DFT results

| compound | case | functional | remark | infrared intensity per cell for polarization perpendicular to the surface [km/mol] |
|---|---|---|---|---|
| otherwise hydrogen-terminated Si(110) surface | band of the bend of SiH bonded to two Cl and Ge (the lower in wavenumber of 2 such; one mode per cell) at the reacting site after the step SiH2Cl2(g) → SiHCl2* + H* (at two bonded surface atoms (bare Ge and bare Ge)), 1.3 nm² cell | DFT (PBEsol) | not checked against measurements; the product may have lower forms | 57 |